Within r2SCAN+rVV10, BiLa3PO [P2_1/m] is found to have a real part of the dielectric constant at a wavelength of 633 nm of 8.2 and an imaginary part of the dielectric function at 633 nm of 6.3. Within r²SCAN, SrBiPuO6 [P-31c] is found to have an electron eff. mass (ab plane) of 15 m_0.